Calculated properties

Task: estimate the B3LYP-D4/C-PCM result for aqueous Ge–Ge bond scission in the Ge model cluster GeH$_{2}$(GeH$_{3}$)–GeH$_{3}$ by HF (4 further explicit waters, etchant at 1 mol/L, direct path with no adduct) (remark: this method missed its lab check; a structure keeps a stray imaginary mode; ωB97M-V's barriers for Ge and SiGe are far above those from measured etch rates).
Answer: increase in Gibbs energy at 25 °C across the pair of points setting the barrier in ωB97M-V 161.8 kJ mol⁻¹

Q: What does harmonic transition-state theory on optB88-vdW//rev-vdW-DF2 give for the elementary step SiH$_{3}$Cl* → SiH$_{3}$* + Cl* on the Si termination of NbSi$_{2}$(10-12) at 16.3 nm⁻² F precoverage (1.53 nm² cell) (remark: the same calculation in rev-vdW-DF2 missed its lab check on clean surfaces' barriers; the layer has a lower arrangement that the search missed; the barrier may be too high, as the path starts above the reactants' lowest state; the saddle has no imaginary mode on a rigid slab; the surface itself rearranges; the layer rearranges into a higher form than its reference, and a lower one may exist; may include a further rebuilding of the surface)?
A: The base-10 logarithm of the reaction probability per incident gas molecule at 300 °C, if not blocked by the layer is -33.2.

Q: What does HSE give for an As vacancy near the interface of Al$_{2}$O$_{3}$ on As-terminated In$_{0.5}$Ga$_{0.5}$As(001) (1.1 Å into the In0.5Ga0.5As from interface 1, the upper As-terminated (001) face of In0.5Ga0.5As against Al2O3, at a site bonded to 1 Al + 1 Ga + 1 In) (remark: one site in one model; shallow levels aren't counted)?
A: The preferred charge state in the p-type limit (Fermi level at the In$_{0.5}$Ga$_{0.5}$As VBM) is 3 e and the favored charge state under n-type-limit conditions, E$_{F}$ = E$_{C}$ of In$_{0.5}$Ga$_{0.5}$As is 1 e.

Q: What does r²SCAN on r²SCAN+rVV10 geometries give for a surface Ga atom (bonded to 3 O, and to O of the adsorbate; 1.5 Å below the adsorbate-free surface's top heavy atom) beside the adsorbed product of the step O-Ta(NtBu)(NEt2)2* + H2O → O-Ta(NtBu)(NEt2)(OH)* + HNEt2 (earlier: Ta(NtBu)(NEt2)3 binds at O-H and loses NEt2 as HNEt2) on non-crystalline InGaZnO$_{4}$ carrying 6.9 OH per nm² of surface (coverage 0.86 per nm²) (remark: one small patch, and a learned potential made the glass; the surface is metastable, as it has a lower form; the product may have lower forms)?
A: The Bader charge on Ga in the ground state is 1.90 e and the Bader charge of Ga with the core hole (hole charge included) is 2.29 e.

Task: estimate the r²SCAN+rVV10//rev-vdW-DF2 result for the HfSi(210) surface reaction SiH$_{2}$I* → SiH$_{2}$* + I* (Si-terminated slab, cell edges b < c < a) (remark: the same calculation in rev-vdW-DF2 missed its lab check).
Answer: activation barrier relative to the adsorbed reactant 0.00 eV

Q: What does HSE give for the scandium-boron pair (Sc$_{\mathrm{Si}}$–B$_{\mathrm{C}}$) in 4H-SiC (space group P6$_{3}$mc, hexagonal) (4H polytype, charge -1, spin 1/2, on the hexagonal site of C and the quasi-cubic site of Si, about Cs symmetry, nucleus: Sc with 3 C at 2.11 to 2.15 Å and 1 B at 2.15 Å, part of the defect, 2.15 Å from the atom with the most spin) (remark: transition-metal guests' couplings missed their lab check; the orbital term is left out, and may be large)?
A: The weakest principal component of the scandium-45 hyperfine interaction is 197 MHz, the principal ⁴⁵Sc hyperfine coupling constant (second largest in magnitude) is 199 MHz, the largest-magnitude principal ⁴⁵Sc HFCC is 297 MHz and the core-polarisation contribution to A$_{iso}$(⁴⁵Sc) is -27.1 MHz.

Q: What does optB88-vdW//rev-vdW-DF2 give for the reaction Mo(CH2CHCH2)Cp(CO)2* + O* → MoCp(CO)2* + CH2CH(CH2)O* on Mo(110) precovered with 9.1 O per nm² (1.75 nm² cell) (remark: the same calculation in rev-vdW-DF2 missed its lab check on clean surfaces' barriers; the barrier may be too high, as the path starts above the reactants' lowest state; the layer rearranges into a higher form than its reference, and a lower one may exist; the barrier may be too low, as DFT didn't follow the whole path; DFT didn't follow the whole path)?
A: The activation barrier with respect to the separately adsorbed reactants is 1.86 eV.

Task: estimate the r²SCAN molecular dynamics result for one impact of a neutral 25 eV Ar atom on adsorbate-free amorphous Al$_{2}$O$_{3}$ (incident along the normal, aimed at a point 0.1 Å from the highest Al atom, on a line that passes 0.10 Å from Al 0.5 Å below the top and 1.69 Å from O at the top, slab at 0 K, depths below the host's highest atom, negative above it) (remark: one trajectory, not a mean; a learned potential made the glass).
Answer: ΔPE at 1.2 fs -0.03 eV, ΔPE at 7.1 fs -0.03 eV, ΔPE at 13 fs 0.23 eV, ΔPE at 19 fs 2.48 eV, ΔPE at 25.9 fs 13.21 eV and ΔPE at 27.4 fs 12.17 eV

Q: What does PBEsol on r²SCAN geometries give for an extra Sn atom in amorphous Si4O5N2 (charge 0, mean over cells) (remark: not checked against measurements; a learned potential made the glass; a lower path may be missing)?
A: The effective migration barrier over 10 Å, measured from the lowest site is 3.05 eV.

Q: What does r²SCAN+rVV10 give for the etch step (*Ge)2(*GeH)Si(OH) + H2O(g) → (*Ge)2Si(OH)2 + *GeH2 (H2O breaking the Si-Ge dimer bond) on H-terminated Si$_{0.5}$Ge$_{0.5}$(100)-(2×1) with one H per dimer atom (at the Si that starts bonded to O at 1.66, Ge at 2.39, Ge at 2.39 and Ge at 2.46 Å, whose 2.46 Å bond breaks, 1.22 nm² cell) (remark: not checked against measurements; one random arrangement of the alloy)?
A: The energy of adsorption before reaction (negative = favourable) is -0.53 eV.

Q: What does optB88-vdW on rev-vdW-DF2 geometries give for an ordered monolayer of the carboxylic acid C13H10O2 (R-COOH → RCOO* + ½ H2, R = biphenyl-4-yl) on (111) face of bare platinum (4.28 molecules per nm², 2 per cell) (remark: not checked against measurements; noisy by about 0.05 eV)?
A: The bare-substrate work function is 5.98 eV.

Task: estimate the harmonic transition-state theory on RPBE//rev-vdW-DF2 result for the reaction WOCl$_{4}$* → WOCl$_{3}$* + Cl* on Si-terminated tetragonal WSi$_{2}$(112) precovered with 4.8 CH$_{3}$ per nm² (1.24 nm² cell) (remark: the surface itself rearranges; the layer rearranges into a higher form than its reference, and a lower one may exist; DFT didn't follow the whole path; may be too fast, as any rise to the separated fragments isn't counted).
Answer: base-10 logarithm of the reaction probability per incident gas molecule at 300 °C, if not blocked by the layer -29.7

Task: estimate the r²SCAN+rVV10//rev-vdW-DF2 result for HCOOH adsorbed on Rh(211) precovered with 1.7 (Cp) per nm² (1.78 nm² cell) (remark: the same calculation in rev-vdW-DF2 missed its lab check on clean surfaces; the search may have missed a lower arrangement of the layer; the slab's lower magnetic state isn't used).
Answer: energy of adsorption (negative = exothermic) -1.18 eV

Task: estimate the optB88-vdW//rev-vdW-DF2 result for the reaction CH3CH2CH2CH2* → CH3CH2CH2CH* + H* on Si-terminated ZrSi2(021) (axes c < a < b) (remark: not checked against measurements).
Answer: ΔE$_{rxn}$ (species adsorbed separately) 0.34 eV

Task: estimate the ωB97M-V//ωB97X-D3(BJ) result for the product complex for the gas-phase ligand-exchange reaction InH$_{2}$(CH$_{3}$) + BH$_{3}$ → InH$_{3}$ + BH$_{2}$CH$_{3}$ (singlet) (remark: not checked against measurements).
Answer: relative enthalpy at 298 K (vs. separated reactants) -135.8 kJ mol⁻¹

Task: estimate the r²SCAN result for a tungsten-for-aluminum substitution in wurtzite AlN (space group P6$_{3}$mc, hexagonal) (net spin 1 μB at charge +2 and 2 μB at charge +1) (remark: this method missed its lab check).
Answer: trap level E$_{t}$ − E$_{v}$ (2+/+) 1.77 eV and trap depth E$_{c}$ − E$_{t}$ (2+/+) 3.14 eV